Calculations on H3PO4-mediated Si–N bond scission by water at the SiF2-NH unit of the SiF2NH(SiH2NH)2 ring (silicon nitride cluster model, aqueous phase) (microsolvated by 3 extra waters, 1 mol/L etchant, associative route) with ωB97M-V/SMD//B3LYP-D4 (remark: this method missed its lab check) yield a TS4 (2-fold H transfer) ΔEel vs. infinitely separated reactants of -62.4 kJ mol⁻¹, a ΔE(INT4, adduct) vs. separated reactants of -126.1 kJ mol⁻¹, an electronic energy of the fifth transition state relative to the separated reactants (Si-O breaks and 3 H transfers) of -51.6 kJ/mol, an electronic energy of INT5 (adduct) relative to the isolated reactants of -67.4 kJ mol⁻¹, an electronic energy of the sixth transition state relative to the separated reactants (H transfer) of -50.2 kJ/mol and an electronic energy of the sixth intermediate relative to the separated reactants (adduct) of -70.1 kJ/mol.

Calculations on Si–Si bond cleavage by aqueous NH2O⁻ at the (100)-like SiHF-Si edge site of the H-terminated Si10 cage cluster (microsolvated by 3 extra waters, 1 mol/L etchant, associative route) with ωB97M-V/SMD//B3LYP-D4 (remark: this method missed its lab check) yield an electronic energy of TS4 (H transfer) relative to the separated reactants of -66.8 kJ mol⁻¹ and an electronic energy of the product complex relative to the isolated reactants of -189.4 kJ mol⁻¹.